compound & space group & case & functional & remark & Hf-177 isotropic HFCC [MHz] & ¹⁷⁷Hf anisotropic hyperfine parameter b (A∥ = a + 2b) [MHz] \\
\hline
monoclinic HfO2 & P21/c & Lu on Hf's site next to interstitial Cu, charge -1, spin 1/2, about C1 symmetry, nucleus: Hf with 7 O at 2.08 to 2.30 Å and 1 Cu at 2.59 Å, 2.59 Å from the atom with the most spin & PBEsol on HSE06 geometries & hardly checked against measurements for such a metal; this charge is never the stable one; the orbital term is left out, and may be large; the isotropic part lacks core polarization & 28.1 & 7.94 \\